DFT results

scalar-relativistic LDA gives an isolated pair of neutral C and Ca atoms (lowest electronic state found, relative to the separate atoms) (remark: not checked against measurements) an interaction energy at a separation of 0.8 Å of 63.80 eV, an interaction energy at a separation of 0.9 Å of 35.67 eV, an interaction energy at a separation of 1 Å of 19.95 eV, an interaction energy at a separation of 1.1 Å of 11.20 eV, an interaction energy at a separation of 1.2 Å of 6.194 eV and an interaction energy at a separation of 1.3 Å of 3.151 eV. scalar-relativistic MP2 predicts that an isolated pair of neutral Ba and Hf atoms (lowest electronic state found, relative to the separate atoms) (remark: not checked against measurements; lacks spin-orbit coupling, which matters here) has an interaction energy at a separation of 1.8 Å of 12.34 eV, an interaction energy at a separation of 2 Å of 4.888 eV, an interaction energy at a separation of 2.2 Å of 2.069 eV, an interaction energy at a separation of 2.4 Å of 0.938 eV and an interaction energy at a separation of 2.6 Å of 0.249 eV. scalar-relativistic PBE0 predicts that an isolated Na⁰–Zr⁰ atom pair (lowest state found, referenced to the free atoms) (remark: not checked against measurements) has an interaction energy at a separation of 0.5 Å of 909.9 eV, an interaction energy at a separation of 0.6 Å of 511.3 eV, an interaction energy at a separation of 0.7 Å of 297.2 eV, an interaction energy at a separation of 0.8 Å of 183.8 eV, an interaction energy at a separation of 0.9 Å of 120.5 eV and an interaction energy at a separation of 1 Å of 82.22 eV. scalar-relativistic LDA gives a free pair of neutral magnesium atoms (lowest state found, referenced to the free atoms) (remark: not checked against measurements) an interaction energy at a separation of 0.8 Å of 96.72 eV, an interaction energy at a separation of 0.9 Å of 60.60 eV, an interaction energy at a separation of 1 Å of 39.86 eV, an interaction energy at a separation of 1.1 Å of 27.63 eV, an interaction energy at a separation of 1.2 Å of 20.14 eV and an interaction energy at a separation of 1.3 Å of 15.27 eV. scalar-relativistic MP2 gives an isolated Ir⁰–Tl⁰ atom pair (lowest state found, referenced to the free atoms) (remark: not checked against measurements; lacks spin-orbit coupling, which matters here) an interaction energy at a separation of 2.4 Å of -2.190 eV. scalar-relativistic ωB97M-V gives an isolated pair of neutral Nb and Sb atoms (lowest electronic state found, relative to the separate atoms) (remark: not checked against measurements) an interaction energy at a separation of 0.35 Å of 8269.1 eV, an interaction energy at a separation of 0.4 Å of 5669.8 eV, an interaction energy at a separation of 0.45 Å of 4054.3 eV, an interaction energy at a separation of 0.5 Å of 3008.6 eV, an interaction energy at a separation of 0.6 Å of 1735.9 eV and an interaction energy at a separation of 0.7 Å of 1016.2 eV. scalar-relativistic PBE0 predicts that an isolated pair of neutral In atoms (lowest electronic state found, relative to the separate atoms) (remark: not checked against measurements) has an interaction energy at a separation of 1.4 Å of 48.92 eV, an interaction energy at a separation of 1.5 Å of 31.85 eV, an interaction energy at a separation of 1.6 Å of 20.76 eV, an interaction energy at a separation of 1.8 Å of 8.592 eV, an interaction energy at a separation of 2 Å of 3.088 eV and an interaction energy at a separation of 2.2 Å of 0.554 eV. scalar-relativistic CCSD(T) predicts that an isolated pair of neutral Cl and Br atoms (lowest electronic state found, relative to the separate atoms) (remark: not checked against measurements) has an interaction energy at a separation of 0.4 Å of 2168.3 eV, an interaction energy at a separation of 0.45 Å of 1602.5 eV, an interaction energy at a separation of 0.5 Å of 1174.0 eV, an interaction energy at a separation of 0.6 Å of 651.7 eV, an interaction energy at a separation of 0.7 Å of 395.9 eV and an interaction energy at a separation of 0.8 Å of 256.9 eV. scalar-relativistic r2SCAN predicts that an isolated pair of neutral Se and Lu atoms (lowest electronic state found, relative to the separate atoms) (remark: not checked against measurements) has an interaction energy at a separation of 0.8 Å of 489.5 eV, an interaction energy at a separation of 0.9 Å of 300.8 eV, an interaction energy at a separation of 1 Å of 188.8 eV, an interaction energy at a separation of 1.1 Å of 119.9 eV, an interaction energy at a separation of 1.2 Å of 77.10 eV and an interaction energy at a separation of 1.3 Å of 49.99 eV. scalar-relativistic r2SCAN gives an isolated F⁰–Ba⁰ atom pair (lowest state found, referenced to the free atoms) (remark: not checked against measurements) an interaction energy at a separation of 0.5 Å of 957.5 eV, an interaction energy at a separation of 0.6 Å of 553.6 eV, an interaction energy at a separation of 0.7 Å of 341.4 eV, an interaction energy at a separation of 0.8 Å of 208.4 eV, an interaction energy at a separation of 0.9 Å of 123.8 eV and an interaction energy at a separation of 1 Å of 72.62 eV. scalar-relativistic ωB97M-V predicts that an isolated N⁰–Tl⁰ atom pair (lowest state found, referenced to the free atoms) (remark: not checked against measurements) has an interaction energy at a separation of 0.5 Å of 902.3 eV, an interaction energy at a separation of 0.6 Å of 501.9 eV and an interaction energy at a separation of 0.7 Å of 288.7 eV. scalar-relativistic LDA predicts that an isolated pair of neutral Sr and Xe atoms (lowest electronic state found, relative to the separate atoms) (remark: not checked against measurements) has an interaction energy at a separation of 0.35 Å of 8060.4 eV, an interaction energy at a separation of 0.4 Å of 5525.7 eV, an interaction energy at a separation of 0.45 Å of 3941.6 eV, an interaction energy at a separation of 0.5 Å of 2923.3 eV, an interaction energy at a separation of 0.6 Å of 1704.9 eV and an interaction energy at a separation of 0.7 Å of 1014.2 eV.